Crystal & System & Functional & Remark & Isotropic ⁹¹Zr hyperfine coupling a [MHz] \\
\hline
monoclinic zirconium(IV) oxide & pair made of a tantalum atom occupying a zirconium lattice site and interstitial oxygen, charge 0, spin 1/2, about C1 symmetry, nucleus: Zr with 7 O at 2.06 to 2.30 Å, 3.12 Å from the atom with the most spin & PBEsol on HSE06 geometries & this charge is never the stable one; the isotropic part is numerically unsure by about 3 MHz; the isotropic part lacks core polarization & 5.32 \\